Calculated properties

Zr2Cu (space group C2/m), r2SCAN-relaxed structure, b < c < a by r²SCAN+SOC + Boltzmann transport with a constant mean free path (remark: not checked against measurements) -> transverse orbital magnetoresistance Δρ/ρ at Bλ = 100 T nm (averaged over three axes) 1.8 %, transverse orbital magnetoresistance Δρ/ρ at Bλ = 1000 T nm (averaged over three axes) 50 %, longitudinal orbital magnetoresistance Δρ/ρ at Bℓ = 100 T nm, averaged over three axes 1.1 %, longitudinal orbital magnetoresistance Δρ/ρ at Bℓ = 1000 T nm, averaged over three axes 26 %
hcp cobalt (space group P6_3/mmc), substitutional Ir by DFT (PBEsol) (remark: the same calculation in RPBE missed its lab check) -> lowest principal elastic dipole moment (positive sign: defect expands the lattice) 6.8 eV, P2, elastic dipole tensor eigenvalue with P1 ≤ P2 ≤ P3 (positive for expansion) 7.4 eV, P1 (elastic dipole principal values ordered P1 ≥ P2 ≥ P3, positive for dilatation of the crystal) 7.4 eV
Si(100) 2×1 with both atoms of every dimer bearing one H, etch step (*Si)2(*SiH)SiH + H2(g) → (*Si)(*SiH)SiH2 + *SiH (H2 breaking the Si-Si back bond), periodic surface cell, 1.18 nm² in area by transition-state theory on ωB97M-V//r²SCAN+rVV10 with a CCSD(T) cluster correction (remark: r2SCAN+rVV10 missed its lab check on barriers) -> log10 of the rate of passing over the activation barrier in s⁻¹ per available site, gas reactant at 1 Torr, 25 °C -44.5, log10 of the rate of passing over the activation barrier in s⁻¹ per available site, gas reactant at 1 Torr, 250 °C -23.7, log10 of the rate of passing over the activation barrier in s⁻¹ per available site, gas reactant at 1 Torr, 600 °C -12.6
acid–base equilibrium [Ru(NH3)(H2O)5]²⁺ ⇌ H⁺ + [Ru(NH3)(OH)(H2O)4]⁺ in aqueous medium by PBE0-D3(BJ)/SMD//B3LYP-D4 with 12 explicit outer waters (remark: the same calculation in ωB97M-V/SMD missed its lab check; the method's mean absolute error on like measurements is 2.2 log units) -> −log Ka at 25 °C 7.3
diamond (carbon), B–vacancy complex (B_C–V_C), charge 0, spin 1/2, about Cs symmetry, nucleus: C with 4 C at 1.53 to 1.55 Å, 2.43 Å from the atom with the most spin, mean of 2 alike by r²SCAN on HSE06 geometries (remark: may be spin-contaminated) -> site spin magnetisation (Voronoi-cell integration) 0.032 electrons
clean (10-10)-oriented GaN surface, surface Ga atom (bonded to 3 N; 0.3 Å below the surface's top heavy atom; one of 6 alike) by r²SCAN+rVV10 -> minimum Ga–N bond length 1.81 angstrom, longest Ga–N bond length 1.90 angstrom
zinc oxide (ZnO), Sn–vacancy complex (Sn_Zn–V_Zn), charge state +2, S = 1, approximately Cs symmetry by HSE06 hybrid DFT -> integrated spin density summed over all O sites 1.96 electrons, integrated spin density summed over all Sn sites 0.00 electrons, integrated spin density summed over all Zn sites 0.04 electrons
additional H atom in a-Ti37Al27C36, in one cell, at the highest saddle of the easiest endless path, with nearby atoms Al 1.69, Ti 1.86, Al 2.01 Å away, without zero-point energy by RPBE on rescaled r²SCAN geometries (remark: not checked against measurements; for H in metallic glasses such barriers are mostly above the measured ones; a learned potential made the glass) -> permeability activation energy EΦ per atom referenced to H2(g) 0.53 eV, energy barrier to diffusion E_diff 0.93 eV
germanium (Ge), lattice vacancy, total spin moment of 0 μB in the 0 charge state and 1 μB in the -1 charge state by r2SCAN meta-GGA (remark: the spin is unsure; depends on the cell's size; such values missed their lab check) -> reorganisation energy λ for q = 0, starting at the q = -1 equilibrium geometry 0.02 eV, electron–phonon coupling strength (Huang–Rhys factor) in charge state 0, from the geometry of charge state -1 2.5, energy of the effective phonon mode at charge 0, 1D configuration coordinate for the 0/-1 transition 7 meV, reorganisation energy λ for q = -1, starting at the q = 0 equilibrium geometry 0.02 eV, electron–phonon coupling strength (Huang–Rhys factor) in charge state -1, from the geometry of charge state 0 2.1, energy of the effective phonon mode at charge -1, 1D configuration coordinate for the 0/-1 transition 8 meV
monoclinic hafnium oxide (space group P2_1/c), Zr incorporated on the Hf sublattice, charge -1, spin 1/2, about C1 symmetry, nucleus: Hf with 7 O at 2.05 to 2.25 Å, 5.77 Å from the atom with the most spin by DD-PBE0 on HSE06 geometries -> site spin magnetisation (Voronoi-cell integration) 0.005 electrons
atomic O adsorbed on 4H-SiC(0001), with one H on each top Si atom, coverage 1.02 per nm², reacted: OH (with H from the surface, on Si) by HSE06-D3//r²SCAN+rVV10 (remark: not checked against measurements; other products may be lower) -> E_ads for reactive adsorption from the gas phase (negative if exothermic) -6.15 eV
amorphous 1:1:4 indium-gallium-zinc oxide, Zn atom (neighbours O at 1.95, 2.10, 2.15, 2.16 and 2.19 Å; nearest metal Zn at 2.67 Å; 4.4 Å from the defect) at interstitial H (charge 0; as H on metal; nearest metals Zn at 1.7 Å, Zn at 1.7 Å, Zn at 3.3 Å, Ga at 3.4 Å and In at 3.5 Å) by HSE06 on r²SCAN geometries (remark: a learned potential made the glass; the structure isn't a minimum in HSE06; this form is never the stable one in HSE06) -> atomic s spin population ρs in the PAW sphere -0.004 electrons, on-site p spin magnetisation within the PAW radius -0.002 electrons, l = 2 spin population in the atom's PAW augmentation sphere 0.007 electrons
gas-phase reaction Nb(SiMe3)Cl4 → NbCl4 + SiMe3 by a collision-limit estimate on CCSD(T)//PBE0-D3(BJ) (remark: not checked against measurements) -> maximum possible log10 k∞ at 200 °C, k∞ in s⁻¹ 0.7, maximum possible log10 k∞ at 300 °C, k∞ in s⁻¹ 3.9, maximum possible log10 k∞ at 400 °C, k∞ in s⁻¹ 6.1
amorphous InGaZnO4 quenched at 3 K/ps, Ga atom (with a share of the trapped electrons; neighbours O at 1.90, 1.94 and 1.97 Å; nearest metal In at 2.71 Å; 1.58 Å from the defect) at an O vacancy holding one H (charge -1; as H on metal; the missing O was bonded to 1 In and 2 Ga; nearest metals Ga at 1.6 Å, In at 1.6 Å, Ga at 2.2 Å, In at 3.1 Å and Ga at 3.6 Å) by LAK ΔSCF on r²SCAN geometries (remark: not checked against measurements; a learned potential made the glass; metals trap two of the electrons, and in HSE06 such forms are almost never as stable as charge +1; without the cell's charged background, about 0.2 eV higher per unit of positive charge) -> core-electron binding energy shift ΔCEBE of Ga 2p from the Ga mean in the defect-free film -0.47 eV
Cu2O(100) with 5.6 bridging OH per nm² (a model of copper's native oxide), carrying the product of O-H* + Ru(PhEt)(Et-chd) → O-Ru(PhEt)(Et-chd·H)*, reaction Ru(PhEt)(Et-chd·H)* + H2 → RuH(PhEt)(Et-chd·H)* + H* (with that H on an atom that held the fragment), 1.43 nm² of surface per supercell by rev-vdW-DF2//r²SCAN+rVV10 (remark: not checked against measurements; a lower path may exist) -> activation energy from the adsorbed state 1.02 eV, ΔETS (vs. separated reactants) 0.92 eV
gas-phase dissociative ionization e⁻ + SnMe3(OMe) → SnMe2(OMe) + CH3⁺ + 2 e⁻ by PBE0-D3(BJ)//ωB97X-D3(BJ) (remark: not checked against measurements) -> minimum energy thermochemically required for the reaction at 0 K 12.82 eV